Calculated properties

* short-circuited VN(111)/Hf0.5Zr0.5O2(001)/VN(111) capacitor with a polar Pca2_1 film and V-terminated electrodes, 8 cation planes thick, ordered alloy, rock-salt VN strained to fit the film, abrupt single-domain model, polarization counted from cubic fluorite, at the interface that the polarization points away from: r2SCAN+rVV10 (remark: not checked against measurements) areal density of contacts between zirconium in the film and vanadium in the electrode 12.6 per nm², smallest interatomic separation between film-side Zr and electrode-side V 2.89 angstrom, average contact length d_avg from zirconium in the film to vanadium in the electrode 3.40 angstrom
* short-circuited metal-ferroelectric-metal stack of orthorhombic Pca2_1 ZrO2(001) with VO2-terminated SrVO3(001) on both sides, 8 cation planes thick, cubic perovskite SrVO3 strained to fit the film, abrupt single-domain model, polarization counted from cubic fluorite, at the interface that the polarization points away from: r2SCAN+rVV10 (remark: not checked against measurements; the electrode is strained by up to 6.3%; an electrode reconstructed) areal density of contacts between zirconium in the film and vanadium in the electrode 30.0 per nm², smallest interatomic separation between film-side Zr and electrode-side V 3.17 angstrom, average contact length d_avg from zirconium in the film to vanadium in the electrode 3.38 angstrom